{"formula": "Ga3N2P", "sg": "P3m1", "xc": "PBEsol", "lattice constant a [Å]": 3.383, "lattice constant c [Å]": 16.93, "density [g/cm³]": 5.308, "mean distance to the nearest neighbour [Å]": 2.013}
{"formula": "GaS", "case": "two-dimensional crystal", "xc": "PBEsol", "electron affinity [eV]": 3.66}
{"formula": "chalcopyrite CuBS2", "case": "(001) in-plane biaxial strain of +2.4%, no out-of-plane cell relaxation", "xc": "LDA", "electron effective mass [electron masses]": 0.44}
{"formula": "FeCo3", "sg": "Pm-3m", "xc": "PBEsol", "magnetic moment [μB per atom]": 1.86}
{"formula": "LiNa7O4", "sg": "C2/m", "xc": "mBJ", "electron effective mass [electron masses]": 0.61}
{"formula": "HfZrSi2O8", "sg": "I-4m2", "case": "P = 15 GPa", "xc": "GLLB-SC", "theoretical smallest direct gap [eV]": 9.060}
{"formula": "AuCu2Co", "sg": "F-43m", "xc": "SevenNet-l3i5 (machine-learned potential)", "elastic constant C11 [GPa]": 155.2, "elastic constant C12 [GPa]": 182.3, "elastic constant C44 [GPa]": 67.71}
{"formula": "SiGeO4", "sg": "Pmn21", "xc": "MACE-MPA-0+D3(BJ) (machine-learned potential)", "formation energy [eV per atom]": -2.37}